Simulation summary

Si-substituted AlSb (F-43m, 1.56% Si occupancy on the Sb site, 2.7×10²⁰ cm⁻³), periodic array of neutral dopants, at the undoped r2SCAN+rVV10 lattice
functional: r2SCAN
remark: the same calculation in HSE06 missed its lab check
SOC-induced change in optical effective mass (undoped host, rigid bands, same hole concentration): 19 %

(Mg, Si)-codoped w-AlN with Mg on 8.33% and Si on 8.33% of cation sites, (0001) film at -2% biaxial strain, one quasi-random Al40Mg4Si4N48 cell, uniform polarization reversal through the layered hexagonal structure
functional: PBEsol
remark: not checked against measurements
polarization switching barrier: 541.1 meV per formula unit
E_reversed − E_initial (dopants fixed in place): 1.9 meV per formula unit
½ΔP on switching, c-axis component: 144.0 μC/cm2

F-terminated Ge(111) (one F per surface Ge atom), etch step (*Ge)GeF3 + H2O(g) → *GeH + GeF3(OH)(g) (H2O breaking the last Ge-Ge back bond; once the site has reacted with 2 F2), 1.25 nm² cell
functional: RPBE//r2SCAN+rVV10
remark: r2SCAN+rVV10 missed its lab check on barriers; a higher saddle may lie on the way; an adsorbed atom starts beneath the surface; may include the relief of strain in an etched pit; other bonds change too
backward activation energy E_a,b (adsorbed products as reference): 0.82 eV

zincblende InP, defect pair of a P antisite on the In site and a substitutional O impurity at the P site, charge +3, C3v symmetry, local vibrational mode: the 3rd highest of 5 found about its light atoms
functional: PBEsol at r2SCAN's lattice
remark: may lie within the host's longitudinal optical band
harmonic mode frequency ω (64-site supercell, Brillouin zone sampled at one point): 350 cm⁻¹